Computed values

- fluorinated α-Al2O3(0001), with 15.3 bridging F per nm², after adsorbing 2.9 HF per nm², 1.37 nm² cell: r²SCAN+rVV10 (remark: a rebuilt layer, which a real surface needn't reach; from a provisional projection) mean ICOHP per F-Al bond, added F with 2 Al neighbors -4.95 eV, mean ICOBI per F–Al bond, added F with 2 Al neighbors 0.35